1. reaction NiCp2* → Ni(cyclo[CCHCHCHCH])(Cp)* + H* on Si-terminated NiSi2(111): harmonic transition-state theory on RPBE//rev-vdW-DF2 log₁₀ of the forward rate constant kf (s⁻¹) at 200 °C 3.0, log₁₀ of the forward rate constant kf (s⁻¹) at 300 °C 5.0, log₁₀ of the forward rate constant kf (s⁻¹) at 400 °C 6.4, log₁₀(k_−1/s⁻¹), reverse step, per site with θ = 1 for each reacting adsorbate, T = 300 °C -0.9, base-10 logarithm of the reactive sticking coefficient at 300 °C -13.2
2. the reaction SiH2OH* → SiH2* + OH* on Si-terminated hexagonal MoSi2(10-11): harmonic transition-state theory on RPBE//rev-vdW-DF2 (remark: the surface itself rearranges) log₁₀ of the forward rate constant kf (s⁻¹) at 200 °C 12.9, log₁₀ of the forward rate constant kf (s⁻¹) at 300 °C 13.0, log₁₀ of the forward rate constant kf (s⁻¹) at 400 °C 13.1
3. AlBrCl2(a) → AlBrCl(a) + Cl(a) on the Al-terminated (110) face of Al3Ti: harmonic transition-state theory on rev-vdW-DF2 (remark: this method missed its lab check on barriers) log₁₀ of the forward rate constant kf (s⁻¹) at 200 °C 10.5, log₁₀ of the forward rate constant kf (s⁻¹) at 300 °C 10.9, log₁₀ of the forward rate constant kf (s⁻¹) at 400 °C 11.2, log₁₀(k_−1/s⁻¹), reverse step, per site with θ = 1 for each reacting adsorbate, T = 300 °C 11.9, base-10 logarithm of the reactive sticking coefficient at 300 °C 0.0
4. surface step Mo(CH2CHCH2)* + O* → Mo* + CH2CH(CH2)O* on the Mo(321) surface: harmonic transition-state theory on RPBE//rev-vdW-DF2 (remark: the saddle is only one stage's, and another may be higher; DFT didn't follow the whole path) log10 of the forward rate constant in s⁻¹ at 200 °C, per site at unit coverages -16.7, log10 of the forward rate constant in s⁻¹ at 300 °C, per site at unit coverages -11.5, log10 of the forward rate constant in s⁻¹ at 400 °C, per site at unit coverages -7.8, log₁₀(k_−1/s⁻¹), reverse step, per site with θ = 1 for each reacting adsorbate, T = 300 °C 3.6
5. CCHCHO + O → CCHCO + OH reaction with all species adsorbed on Ru(0001): harmonic transition-state theory on RPBE//rev-vdW-DF2 log10 of the forward rate constant in s⁻¹ at 200 °C, per site at unit coverages -4.8, log10 of the forward rate constant in s⁻¹ at 300 °C, per site at unit coverages -1.7, log10 of the forward rate constant in s⁻¹ at 400 °C, per site at unit coverages 0.5, log₁₀(k_−1/s⁻¹), reverse step, per site with θ = 1 for each reacting adsorbate, T = 300 °C 3.3
6. reaction Cu(hfac)2* → Cu(CF3C(O)CC(CF3)O)(hfac)* + H* on Al-terminated θ-CuAl2(001) precovered with 3.8 C2H5 per nm², 1.83 nm² cell, hfac: hexafluoroacetylacetonate: harmonic transition-state theory on optB88-vdW//rev-vdW-DF2 (remark: the same calculation in rev-vdW-DF2 missed its lab check on clean surfaces' barriers; the surface itself rearranges; the barrier may be too high, as the path starts above the reactants' lowest state; the layer rearranges into a higher form than its reference, and a lower one may exist; may be too fast, as any rise to the separated fragments isn't counted) log₁₀ of the forward rate constant kf (s⁻¹) at 200 °C -12.0, log₁₀ of the forward rate constant kf (s⁻¹) at 300 °C -7.5, log₁₀ of the forward rate constant kf (s⁻¹) at 400 °C -4.4
7. reaction Ti(CH3CH(CH2)CH3)I3* + H* → TiI3* + CH3CH(CH3)CH3* on Al-terminated γ-TiAl(110): harmonic transition-state theory on rev-vdW-DF2 (remark: this method missed its lab check on barriers; a lower path, on which other bonds change too, may exist) log10 of the forward rate constant in s⁻¹ at 200 °C, per site at unit coverages -1.6, log10 of the forward rate constant in s⁻¹ at 300 °C, per site at unit coverages 1.2, log10 of the forward rate constant in s⁻¹ at 400 °C, per site at unit coverages 3.1, log₁₀(k_−1/s⁻¹), reverse step, per site with θ = 1 for each reacting adsorbate, T = 300 °C -1.9
8. H2O + I → HI + OH reaction with all species adsorbed on Rh(111): harmonic transition-state theory on RPBE//rev-vdW-DF2 log10 of the forward rate constant in s⁻¹ at 200 °C, per site at unit coverages -9.2, log10 of the forward rate constant in s⁻¹ at 300 °C, per site at unit coverages -5.6, log10 of the forward rate constant in s⁻¹ at 400 °C, per site at unit coverages -3.1, log₁₀(k_−1/s⁻¹), reverse step, per site with θ = 1 for each reacting adsorbate, T = 300 °C 11.5
9. the reaction SiBr3I* → SiBr3* + I* on Si-terminated C49-TiSi2(021) (axes a < c < b): harmonic transition-state theory on optB88-vdW//rev-vdW-DF2 (remark: the same calculation in rev-vdW-DF2 missed its lab check on barriers) log₁₀ of the forward rate constant kf (s⁻¹) at 200 °C 12.3, log₁₀ of the forward rate constant kf (s⁻¹) at 300 °C 12.3, log₁₀ of the forward rate constant kf (s⁻¹) at 400 °C 12.3, log₁₀(k_−1/s⁻¹), reverse step, per site with θ = 1 for each reacting adsorbate, T = 300 °C 0.6, base-10 logarithm of the reactive sticking coefficient at 300 °C 0.0
10. C2H5* dissociation to CH3CH* + H* on the Ti5Si3(0001) surface exposing both Si and Ti: harmonic transition-state theory on optB88-vdW//rev-vdW-DF2 (remark: the same calculation in rev-vdW-DF2 missed its lab check on barriers; the program warned about an electronic state; its magnetic state may differ from rev-vdW-DF2's; the barrier may be too low, as DFT didn't follow the whole path) log₁₀ of the forward rate constant kf (s⁻¹) at 200 °C 4.1, log₁₀ of the forward rate constant kf (s⁻¹) at 300 °C 5.7, log₁₀ of the forward rate constant kf (s⁻¹) at 400 °C 6.9, log₁₀(k_−1/s⁻¹), reverse step, per site with θ = 1 for each reacting adsorbate, T = 300 °C -1.6
11. dissociation of CH3N* into CH2N* and H* on N-terminated ε-TaN(10-11): harmonic transition-state theory on rev-vdW-DF2 (remark: this method missed its lab check on barriers) log₁₀ of the forward rate constant kf (s⁻¹) at 200 °C 5.1, log₁₀ of the forward rate constant kf (s⁻¹) at 300 °C 6.4, log₁₀ of the forward rate constant kf (s⁻¹) at 400 °C 7.4, log₁₀(k_−1/s⁻¹), reverse step, per site with θ = 1 for each reacting adsorbate, T = 300 °C 2.0
12. the reaction Ir(Me-amd)(CO)2* + H* → Ir(CO)2* + HMe-amd* on Al/Ir-terminated IrAl(110), HMe-amd: N,N'-dimethylacetamidine, Me-amd: N,N'-dimethylacetamidinate: harmonic transition-state theory on rev-vdW-DF2 (remark: this method missed its lab check on barriers; the saddle is only one stage's, and another may be higher; DFT didn't follow the whole path) log10 of the forward rate constant in s⁻¹ at 200 °C, per site at unit coverages 2.2, log10 of the forward rate constant in s⁻¹ at 300 °C, per site at unit coverages 4.1, log10 of the forward rate constant in s⁻¹ at 400 °C, per site at unit coverages 5.4, log₁₀(k_−1/s⁻¹), reverse step, per site with θ = 1 for each reacting adsorbate, T = 300 °C 6.5
13. the reaction cyclo[CCHCH(O)CHCH]* → cyclo[CCCH(O)CHCH]* + H* on Ir(211): harmonic transition-state theory on RPBE//rev-vdW-DF2 log₁₀ of the forward rate constant kf (s⁻¹) at 200 °C 3.8, log₁₀ of the forward rate constant kf (s⁻¹) at 300 °C 5.5, log₁₀ of the forward rate constant kf (s⁻¹) at 400 °C 6.6, log₁₀(k_−1/s⁻¹), reverse step, per site with θ = 1 for each reacting adsorbate, T = 300 °C 4.3
14. (CH3)3CNH(a) → (CH3)3CN(a) + H(a) on the Si-terminated (110) face of Mo5Si3: harmonic transition-state theory on r²SCAN+rVV10//rev-vdW-DF2 (remark: the same calculation in rev-vdW-DF2 missed its lab check on barriers) log₁₀ of the forward rate constant kf (s⁻¹) at 200 °C 1.2, log₁₀ of the forward rate constant kf (s⁻¹) at 300 °C 3.3, log₁₀ of the forward rate constant kf (s⁻¹) at 400 °C 4.8, log₁₀(k_−1/s⁻¹), reverse step, per site with θ = 1 for each reacting adsorbate, T = 300 °C -0.7
15. SiHOC(CH3)(CHC(CH3)(O))* → acac* + SiH* on Ni/Si-terminated NiSi(111), acac: acetylacetonate: harmonic transition-state theory on rev-vdW-DF2 (remark: this method missed its lab check on barriers) log₁₀ of the forward rate constant kf (s⁻¹) at 200 °C 7.6, log₁₀ of the forward rate constant kf (s⁻¹) at 300 °C 8.5, log₁₀ of the forward rate constant kf (s⁻¹) at 400 °C 9.2, log₁₀(k_−1/s⁻¹), reverse step, per site with θ = 1 for each reacting adsorbate, T = 300 °C 2.5
16. CH3CHCHC(CH3)O* dissociation to CH3CCHC(CH3)O* + H* on the RhAl(110) surface exposing both Al and Rh: harmonic transition-state theory on rev-vdW-DF2 (remark: this method missed its lab check on barriers) log₁₀ of the forward rate constant kf (s⁻¹) at 200 °C 5.9, log₁₀ of the forward rate constant kf (s⁻¹) at 300 °C 7.3, log₁₀ of the forward rate constant kf (s⁻¹) at 400 °C 8.2, log₁₀(k_−1/s⁻¹), reverse step, per site with θ = 1 for each reacting adsorbate, T = 300 °C 8.0, base-10 logarithm of the reactive sticking coefficient at 300 °C 0.0
17. RuCl(CO)(a) → Ru(CO)(a) + Cl(a) on the Al-terminated (100) face of RuAl: harmonic transition-state theory on rev-vdW-DF2 (remark: this method missed its lab check on barriers) log₁₀ of the forward rate constant kf (s⁻¹) at 200 °C 9.1, log₁₀ of the forward rate constant kf (s⁻¹) at 300 °C 9.8, log₁₀ of the forward rate constant kf (s⁻¹) at 400 °C 10.2, log₁₀(k_−1/s⁻¹), reverse step, per site with θ = 1 for each reacting adsorbate, T = 300 °C 8.2
18. CH3NH* dissociation to CH2NH* + H* at the (111) surface of copper: harmonic transition-state theory on RPBE//rev-vdW-DF2 log₁₀ of the forward rate constant kf (s⁻¹) at 200 °C 2.3, log₁₀ of the forward rate constant kf (s⁻¹) at 300 °C 4.2, log₁₀ of the forward rate constant kf (s⁻¹) at 400 °C 5.6, log₁₀(k_−1/s⁻¹), reverse step, per site with θ = 1 for each reacting adsorbate, T = 300 °C 5.5
19. elementary step CH2N* → CH2* + N* over Mo/N-terminated β-Mo2N(001): harmonic transition-state theory on r²SCAN+rVV10//rev-vdW-DF2 (remark: the same calculation in rev-vdW-DF2 missed its lab check on barriers) log₁₀ of the forward rate constant kf (s⁻¹) at 200 °C -0.1, log₁₀ of the forward rate constant kf (s⁻¹) at 300 °C 2.3, log₁₀ of the forward rate constant kf (s⁻¹) at 400 °C 3.9, log₁₀(k_−1/s⁻¹), reverse step, per site with θ = 1 for each reacting adsorbate, T = 300 °C -2.5
20. reaction of adsorbed Rh(CH2CHCH2)(CO)2 with adsorbed H to form adsorbed Rh(CO)2 and CH3CHCH2 on silicon-terminated RhSi(011) (MnP-type structure with b < a < c): harmonic transition-state theory on optB88-vdW//rev-vdW-DF2 (remark: the same calculation in rev-vdW-DF2 missed its lab check on barriers; only an estimate, as no saddle converged) log10 of the forward rate constant in s⁻¹ at 200 °C, per site at unit coverages 10.1, log10 of the forward rate constant in s⁻¹ at 300 °C, per site at unit coverages 10.7, log10 of the forward rate constant in s⁻¹ at 400 °C, per site at unit coverages 11.1, log₁₀(k_−1/s⁻¹), reverse step, per site with θ = 1 for each reacting adsorbate, T = 300 °C 5.1
21. CH3CH(CH3)NC(CH3)N* dissociation to CH3C(CH3)NC(CH3)N* + H* on the NiAl(110) surface exposing both Al and Ni: harmonic transition-state theory on r²SCAN+rVV10//rev-vdW-DF2 (remark: the same calculation in rev-vdW-DF2 missed its lab check on barriers) log₁₀ of the forward rate constant kf (s⁻¹) at 200 °C 3.7, log₁₀ of the forward rate constant kf (s⁻¹) at 300 °C 5.2, log₁₀ of the forward rate constant kf (s⁻¹) at 400 °C 6.3, log₁₀(k_−1/s⁻¹), reverse step, per site with θ = 1 for each reacting adsorbate, T = 300 °C 8.6
22. the reaction MoH2* + H* → MoH* + H2* on Si-terminated Mo3Si(110): harmonic transition-state theory on RPBE//rev-vdW-DF2 log10 of the forward rate constant in s⁻¹ at 200 °C, per site at unit coverages 11.4, log10 of the forward rate constant in s⁻¹ at 300 °C, per site at unit coverages 11.8, log10 of the forward rate constant in s⁻¹ at 400 °C, per site at unit coverages 12.1, log₁₀(k_−1/s⁻¹), reverse step, per site with θ = 1 for each reacting adsorbate, T = 300 °C 11.4
23. conversion of adsorbed ScHCl2 and adsorbed hydrogen into adsorbed ScCl2 and adsorbed H2 on Al/Sc-terminated Al3Sc(111): harmonic transition-state theory on optB88-vdW//rev-vdW-DF2 (remark: the same calculation in rev-vdW-DF2 missed its lab check on barriers; the saddle is only one stage's, and another may be higher; DFT didn't follow the whole path) log10 of the forward rate constant in s⁻¹ at 200 °C, per site at unit coverages 3.8, log10 of the forward rate constant in s⁻¹ at 300 °C, per site at unit coverages 5.5, log10 of the forward rate constant in s⁻¹ at 400 °C, per site at unit coverages 6.7, log₁₀(k_−1/s⁻¹), reverse step, per site with θ = 1 for each reacting adsorbate, T = 300 °C 9.5
24. WOBr* dissociation to WO* + Br* at the (110) surface of tungsten: harmonic transition-state theory on optB88-vdW//rev-vdW-DF2 (remark: the same calculation in rev-vdW-DF2 missed its lab check on barriers) log₁₀ of the forward rate constant kf (s⁻¹) at 200 °C 6.6, log₁₀ of the forward rate constant kf (s⁻¹) at 300 °C 7.6, log₁₀ of the forward rate constant kf (s⁻¹) at 400 °C 8.3, log₁₀(k_−1/s⁻¹), reverse step, per site with θ = 1 for each reacting adsorbate, T = 300 °C 12.2
25. the reaction Co(tmeda)Cl* → Co(tmeda)* + Cl* on Al/Co-terminated CoAl(110), tmeda: tetramethylethylenediamine: harmonic transition-state theory on optB88-vdW//rev-vdW-DF2 (remark: the same calculation in rev-vdW-DF2 missed its lab check on barriers; the program warned about an electronic state) log₁₀ of the forward rate constant kf (s⁻¹) at 200 °C 12.4, log₁₀ of the forward rate constant kf (s⁻¹) at 300 °C 12.5, log₁₀ of the forward rate constant kf (s⁻¹) at 400 °C 12.5, log₁₀(k_−1/s⁻¹), reverse step, per site with θ = 1 for each reacting adsorbate, T = 300 °C 6.4
26. the reaction CH2NH* → CH2N* + H* on Si-terminated TaSi2(10-12): harmonic transition-state theory on RPBE//rev-vdW-DF2 (remark: the surface itself rearranges) log₁₀ of the forward rate constant kf (s⁻¹) at 200 °C 4.7, log₁₀ of the forward rate constant kf (s⁻¹) at 300 °C 6.2, log₁₀ of the forward rate constant kf (s⁻¹) at 400 °C 7.3, log₁₀(k_−1/s⁻¹), reverse step, per site with θ = 1 for each reacting adsorbate, T = 300 °C 4.2, base-10 logarithm of the reactive sticking coefficient at 300 °C -2.0
27. reaction Ru(chd)(CO)3* → Ru(cyclo[CH2CHCHCHCHCH])(CO)3* + H* on Ru/Si-terminated CsCl-type RuSi(110), chd: 1,3-cyclohexadiene: harmonic transition-state theory on rev-vdW-DF2 (remark: this method missed its lab check on barriers; the barrier may be too low, as DFT didn't follow the whole path) log₁₀ of the forward rate constant kf (s⁻¹) at 200 °C 4.8, log₁₀ of the forward rate constant kf (s⁻¹) at 300 °C 6.3, log₁₀ of the forward rate constant kf (s⁻¹) at 400 °C 7.4, log₁₀(k_−1/s⁻¹), reverse step, per site with θ = 1 for each reacting adsorbate, T = 300 °C -3.5, base-10 logarithm of the reactive sticking coefficient at 300 °C -5.9
28. SiH3N(CH3)2* dissociation to SiH2N(CH3)2* + H* on the CoSi(100) surface exposing both Co and Si: harmonic transition-state theory on rev-vdW-DF2 (remark: this method missed its lab check on barriers; it probably has a faster way to split) log₁₀ of the forward rate constant kf (s⁻¹) at 200 °C 12.8, log₁₀ of the forward rate constant kf (s⁻¹) at 300 °C 12.9, log₁₀ of the forward rate constant kf (s⁻¹) at 400 °C 12.9, log₁₀(k_−1/s⁻¹), reverse step, per site with θ = 1 for each reacting adsorbate, T = 300 °C 10.9, base-10 logarithm of the reactive sticking coefficient at 300 °C 0.0
29. surface step NH3* + I* ⟶ NH2* + HI* on Al3Ta(110) terminated by Al: harmonic transition-state theory on optB88-vdW//rev-vdW-DF2 (remark: the same calculation in rev-vdW-DF2 missed its lab check on barriers; a lower minimum lies just before the saddle) log10 of the forward rate constant in s⁻¹ at 200 °C, per site at unit coverages -1.5, log10 of the forward rate constant in s⁻¹ at 300 °C, per site at unit coverages 0.8, log10 of the forward rate constant in s⁻¹ at 400 °C, per site at unit coverages 2.5
30. CHCHCHCHCHC* dissociation to CHCHCCHCHC* + H* at the (0001) surface of cobalt: harmonic transition-state theory on RPBE//rev-vdW-DF2 log₁₀ of the forward rate constant kf (s⁻¹) at 200 °C 6.8, log₁₀ of the forward rate constant kf (s⁻¹) at 300 °C 8.0, log₁₀ of the forward rate constant kf (s⁻¹) at 400 °C 8.9, log₁₀(k_−1/s⁻¹), reverse step, per site with θ = 1 for each reacting adsorbate, T = 300 °C 8.0
31. dissociation of adsorbed SiHF into adsorbed SiH and an adsorbed F atom on Si-terminated IrSi(011) (axes b < a < c): harmonic transition-state theory on r²SCAN+rVV10//rev-vdW-DF2 (remark: the same calculation in rev-vdW-DF2 missed its lab check on barriers) log₁₀ of the forward rate constant kf (s⁻¹) at 200 °C 7.8, log₁₀ of the forward rate constant kf (s⁻¹) at 300 °C 8.6, log₁₀ of the forward rate constant kf (s⁻¹) at 400 °C 9.2, log₁₀(k_−1/s⁻¹), reverse step, per site with θ = 1 for each reacting adsorbate, T = 300 °C 8.7